Simulation summary

thortveitite-type indium disilicate (-1% [001] uniaxial strain) was studied in r²SCAN, where its lowest optical phonon frequency at Γ (imaginary shown as negative) equals 109.0 cm⁻¹.

Within r²SCAN, Ge3SnTe4 in I-42m (remark: doubtful: it relaxed to a cell whose proportions differ from the given one's by over 8%) is found to have a lowest optical phonon frequency at Γ (imaginary shown as negative) of -62.71 cm⁻¹.

BiNbO4 in P2/c (on the lattice of InNbO4) was studied in HSE, where its lowest optical phonon frequency at Γ (imaginary shown as negative) equals 85.18 cm⁻¹.

CdIn2GeN4 in I-42m was studied in r²SCAN, where its lowest optical phonon frequency at Γ (imaginary shown as negative) equals 116.7 cm⁻¹, its lattice thermal conductivity at 300 K, averaged over x, y and z equals 35.31 W m⁻¹ K⁻¹, its lattice contribution to the thermal conductivity normal to the c axis at 300 K equals 36.67 W m⁻¹ K⁻¹, its lattice thermal conductivity κ$_L$ along c at 300 K equals 32.60 W m⁻¹ K⁻¹ and its direction-averaged lattice contribution to the thermal conductivity at 300 K with every element isotopically pure equals 37.23 W m⁻¹ K⁻¹.

Within r²SCAN, Cd7S5Te2 in R3m is found to have a lowest optical phonon frequency at Γ (imaginary shown as negative) of 17.84 cm⁻¹, a lattice thermal conductivity at 300 K, averaged over x, y and z of 3.837 W m⁻¹ K⁻¹, a lattice contribution to the thermal conductivity normal to the c axis at 300 K of 4.414 W m⁻¹ K⁻¹ and a direction-averaged lattice contribution to the thermal conductivity at 300 K with every element isotopically pure of 3.920 W m⁻¹ K⁻¹.

Within HSE, orthorhombic Rh$_5$Pb$_3$ in Cmmm, no. 65 is found to have a lowest optical phonon frequency at Γ (imaginary shown as negative) of 71.48 cm⁻¹.

Within PET-OMAD-S (machine-learned potential), rhombohedral CsRhSe$_2$ in R3m, no. 160 is found to have a lowest optical phonon frequency at Γ (imaginary shown as negative) of 59.13 cm⁻¹, a lattice thermal conductivity at 300 K, averaged over x, y and z of 2.974 W m⁻¹ K⁻¹, a lattice contribution to the thermal conductivity normal to the c axis at 300 K of 3.812 W m⁻¹ K⁻¹, a lattice thermal conductivity κ$_L$ along c at 300 K of 1.299 W m⁻¹ K⁻¹ and a direction-averaged lattice contribution to the thermal conductivity at 300 K with every element isotopically pure of 3.015 W m⁻¹ K⁻¹.

monoclinic TaNbWCu$_3$ in Pm, no. 6 was studied in GGA-PBEsol, where its lowest optical phonon frequency at Γ (imaginary shown as negative) equals 62.02 cm⁻¹, its electron-phonon mass enhancement parameter λ equals 0.612 and its average distance an electron travels between collisions at 300 K equals 4.359 nm.

rhombohedral Mg$_2$SbN in R$\bar{3}$m, no. 166 was studied in GGA-PBEsol, where its lowest optical phonon frequency at Γ (imaginary shown as negative) equals 52.39 cm⁻¹.

Within SevenNet-0 (machine-learned potential), rhombohedral CaAl$_2$P$_2$ in R$\bar{3}$m, no. 166 is found to have a lowest optical phonon frequency at Γ (imaginary shown as negative) of 102.6 cm⁻¹.

Within GGA-PBEsol, monoclinic InAlS$_2$ in C2/c, no. 15 (lattice fixed to that of InAlSe$_2$) is found to have a lowest optical phonon frequency at Γ (imaginary shown as negative) of 27.40 cm⁻¹.

Within rVV10, triclinic NbS$_2$F$_2$ in P$\bar{1}$, no. 2 (pressurized to 2 GPa) is found to have a lowest optical phonon frequency at Γ (imaginary shown as negative) of 121.8 cm⁻¹.

InAl4N2P3 in R3m (+3% biaxial strain in the (10-10) plane, other dimensions held) was studied in r²SCAN, where its lowest optical phonon frequency at Γ (imaginary shown as negative) equals 61.01 cm⁻¹.

Within PET-MAD-S 1.6 (machine-learned potential), orthorhombic HfTiCN in Pmn2$_1$, no. 31 is found to have a lowest optical phonon frequency at Γ (imaginary shown as negative) of 75.23 cm⁻¹.

Within GGA-PBEsol, rhombohedral NaIrS$_2$ in R$\bar{3}$m, no. 166 is found to have a lowest optical phonon frequency at Γ (imaginary shown as negative) of 119.3 cm⁻¹.

orthorhombic CdPb$_2$S$_3$ in Immm, no. 71 (-1.6% biaxial strain parallel to (001)) was studied in r²SCAN, where its lowest optical phonon frequency at Γ (imaginary shown as negative) equals 34.35 cm⁻¹, its relative permittivity ε$_r$ (electronic contribution, averaged over directions) equals 11.72 and its long-wavelength index of refraction (isotropic average) equals 3.423.

rhombohedral Ca$_2$HgO$_3$ in R$\bar{3}$m, no. 166 was studied in GGA-PBEsol, where its lowest optical phonon frequency at Γ (imaginary shown as negative) equals 97.91 cm⁻¹.

cubic TaTiFe$_4$ in F$\bar{4}$3m, no. 216 (lattice fixed to that of HfTiFe$_4$) was studied in SevenNet-0 (machine-learned potential), where its lowest optical phonon frequency at Γ (imaginary shown as negative) equals 88.22 cm⁻¹.

rhombohedral gallium (Ga) in R$\bar{3}$m, no. 166 was studied in GGA-PBEsol, where its lowest optical phonon frequency at Γ (imaginary shown as negative) equals 27.87 cm⁻¹.

trigonal PdAuIn$_2$ in P$\bar{3}$m1, no. 164 was studied in GGA-PBEsol, where its lowest optical phonon frequency at Γ (imaginary shown as negative) equals 93.65 cm⁻¹.

Within HSE, V4Rh4Ga2BiSb in I-4 is found to have a lowest optical phonon frequency at Γ (imaginary shown as negative) of 83.12 cm⁻¹.

LiBSiS4 in I-4 was studied in GGA-PBEsol, where its lowest optical phonon frequency at Γ (imaginary shown as negative) equals 123.3 cm⁻¹, its relative permittivity ε$_r$ (electronic contribution, averaged over directions) equals 5.428, its lattice thermal conductivity at 300 K, averaged over x, y and z equals 9.011 W m⁻¹ K⁻¹, its lattice contribution to the thermal conductivity normal to the c axis at 300 K equals 8.534 W m⁻¹ K⁻¹, its lattice thermal conductivity κ$_L$ along c at 300 K equals 9.965 W m⁻¹ K⁻¹ and its direction-averaged lattice contribution to the thermal conductivity at 300 K with every element isotopically pure equals 9.098 W m⁻¹ K⁻¹.

Within PET-OMat-S (machine-learned potential), LaPtAlSi2 in I4mm is found to have a lowest optical phonon frequency at Γ (imaginary shown as negative) of 82.16 cm⁻¹.

Within r²SCAN, orthorhombic GeSiO$_4$ in Cmmm, no. 65 (pressurized to 3 GPa) is found to have a lowest optical phonon frequency at Γ (imaginary shown as negative) of 191.9 cm⁻¹, a lattice thermal conductivity at 300 K, averaged over x, y and z of 59.90 W m⁻¹ K⁻¹ and a direction-averaged lattice contribution to the thermal conductivity at 300 K with every element isotopically pure of 63.13 W m⁻¹ K⁻¹.